Q: What does r²SCAN+rVV10 give for C<sub>15</sub>H<sub>18</sub>FeLiN (P-1, triclinic)?
A: The mean electron mass is 11.00 m_e.